r2SCAN+rVV10 with the gap of HSE06, with independent particles run on Ca2W3O8 in Cm, gap: HSE06, wavelength: 1550, height: 310 finished: highest principal refractive index at 1550 nm = 2.75